Calculated properties

[LDA] PtAg3Cu4 in Pmm2, #25: density of states within about 0.4 eV of the Fermi level = 0.276 states/eV per atom
[rMS-RPBEl] L12 TaRh3, Nb-on-Rh substitution, 1 in 24: density of states within about 0.4 eV of the Fermi level = 0.576 states/eV per atom
[r2SCAN] HfRhPtIn, film, in (100) orientation,, about 8 Å thick, with Pb for the outermost In: density of states within about 0.2 eV of the Fermi level = 0.678 states/eV per atom
[TASK] AlNbCN in P3m1, #156: computed band gap = 0.0 eV
[SOGGA] Zr6SnBi2(10-10) in P-62m, #189, 20.0 Å film: computed band gap = 0.0 eV
[LDA] BiSO3F(010) in P2_1/m, #11, 3.5 Å film: electron affinity = 4.4 eV
[r2SCAN] Ga2BP3 in P3m1, #156: lattice constant a = 3.648 Å, lattice constant c = 9.034 Å
[PBEsol] NiGeP3 in Cc, #9, neutral interstitial B, 30-atom cell, from the pure elements: formation energy = 2.2 eV
[r2SCAN+D3(BJ)] tetragonal SrHfO3 in I4/mcm, #140, Mo-on-Sr substitution, 1 in 8 (remark: doubtful: the cell's symmetry or starting geometry may have kept it from a lower structure): substitution energy = 7.9 eV
[r2SCAN+rVV10] MgPdGa(100) in I4mm, #107, 8.1 Å film (remark: doubtful: it includes the strain energy of another functional's geometry): surface energy = 1.5 J/m²
[BEEF-vdW] Ti2AlC MAX phase in P6_3/mmc, #194, Sn-on-Ti substitution, 1 in 16: density of states within about 0.4 eV of the Fermi level = 0.399 states/eV per atom
[r2SCAN+rVV10] MnNb2S6 in C2/m, #12, two-dimensional crystal, 1 layer (remark: not the ground state): density of states within about 0.2 eV of the Fermi level = 0.268 states/eV per atom, spin polarisation near the Fermi level = -56.78 %, largest spin moment on one atom = 3.235 μB
[r2SCAN] VIr6Rh in P4/mmm, #123, neutral interstitial H, 32-atom cell: density of states within about 0.4 eV of the Fermi level = 0.854 states/eV per atom
[PBEsol+DMFT] CaNi4O8 in R-3m, #166: largest lasting moment of a d shell in the paramagnet = 1.770 μB, largest instantaneous moment of a d shell = 1.838 μB
[PBEsol] YPt2GaSi in P4/nmm, #129 (remark: without LO-TO splitting): highest zone-center phonon frequency = 423 cm⁻¹
[HSE06] Hf3ZrCo4Ni4In4 in P-43m, #215: computed band gap = 0.0 eV